First-principles data

compound	space group	system	theory	remark	result
HfTaNb6	Amm2, #38	Mn_Ta, 25% Mn substitution	HSE	-	DOS near EF (about ±0.4 eV) 0.983 states/eV per atom
La3YSb4	Cmmm, #65	-	HSE	-	DOS near EF (about ±0.4 eV) 0.091 states/eV per atom
Zr7TaHg8	I4/mmm, #139	middle dopant pair	HSE	-	DOS near EF (about ±0.4 eV) 0.710 states/eV per atom
Ru5Pt3	Cmm2	neutral Pt-on-Ru antisite (next to 5 Pt and 7 Ru), 32-atom cell	HSE	-	DOS near EF (about ±0.4 eV) 0.923 states/eV per atom
ordered VMoGe1.5Si2.5	Amm2, #38	Ti_V (next to 3 Ge and 7 Si), sublattice concentration 1/6	r2SCAN+rVV10	-	DOS near EF (about ±0.4 eV) 0.332 states/eV per atom
Hf3TaS7Se	P3m1, #156	Cl_S (site 4 of 7), sublattice concentration 1/28	rVV10	doubtful: the average over energy may be far from the value at the Fermi level itself, and can even change the other way	DOS near EF (about ±0.4 eV) 0.188 states/eV per atom
Hf2Ti2N	Cmmm, #65	-	WC	-	DOS near EF (about ±0.4 eV) 0.860 states/eV per atom
Li3ScBi2	C2/m, #12	-	GAM	doubtful: the average over energy may be far from the value at the Fermi level itself, and can even change the other way	DOS near EF (about ±0.4 eV) 0.275 states/eV per atom
Ti3CAsN	P-3m1, #164	neutral Va_Ti (next to 3 C), periodic cell with 48 atoms	BEEF-vdW	-	DOS near EF (about ±0.4 eV) 0.408 states/eV per atom
Y4SnTe4	C2/m, #12	Cd_Y (next to 1 Sn and 5 Te), 4.17% Cd substitution	HSE	-	DOS near EF (about ±0.4 eV) 0.109 states/eV per atom
Cu3Au-type Pt3Sn	-	Lu_Sn, sublattice concentration 1/8	TM	-	DOS near EF (about ±0.4 eV) 0.381 states/eV per atom
Sc8C3O	R-3m, #166	neutral Va_Sc (next to 2 C and 1 O), periodic cell with 48 atoms	r²SCAN	-	DOS near EF (about ±0.4 eV) 0.603 states/eV per atom
SnGe13	P1	Sb substituting for Ge (site 12 of 13), 1 in 26	HISS	-	DOS near EF (about ±0.4 eV) 0.180 states/eV per atom
ordered Ca4As2.5P0.5	I-4, #82	Si_As (site 1 of 2), sublattice concentration 1/10	GGA-PBEsol	-	DOS near EF (about ±0.4 eV) 0.507 states/eV per atom
Ag2CuAl2	R3m, #160	-	r2SCAN+SOC	-	DOS near EF (about ±0.4 eV) 0.279 states/eV per atom
LaPt2SnP	Cmme, #67	-	r²SCAN	doubtful: the average over energy may be far from the value at the Fermi level itself, and can even change the other way	DOS near EF (about ±0.4 eV) 0.455 states/eV per atom
Nb3WAl2C2	P3m1, #156	B_C (next to 6 Nb), sublattice concentration 1/8	HSE	-	DOS near EF (about ±0.4 eV) 0.286 states/eV per atom
MgNi6As3P	P-6m2	-	DFT-LDA	-	DOS near EF (about ±0.4 eV) 0.579 states/eV per atom
orthorhombic lanthanum cuprate	-	Sc_La, sublattice concentration 1/8	HSE12	-	DOS near EF (about ±0.4 eV) 0.104 states/eV per atom
Mo8CP3	P422, #89	-	AM05	-	DOS near EF (about ±0.4 eV) 0.705 states/eV per atom
Pt4Cu3	I4/mmm, #139	Ir_Pt (site 1 of 2), sublattice concentration 1/20	TM	-	DOS near EF (about ±0.4 eV) 0.946 states/eV per atom
La2FeIr3P4	P-4m2, #115	Ru_Fe, sublattice concentration 1/4	optB88-vdW	-	DOS near EF (about ±0.4 eV) 0.494 states/eV per atom
FeNb2Te3S3	Cm, #8	-	rVV10	-	DOS near EF (about ±0.4 eV) 0.519 states/eV per atom; spin polarization near the Fermi level -39.85 %; highest spin moment of any atom 2.196 μ_B
La2Pt3AgSi4	P-4m2	neutral Si-on-Pt antisite (5-fold site), 40-atom cell	r2SCAN+SOC	-	DOS near EF (about ±0.4 eV) 0.380 states/eV per atom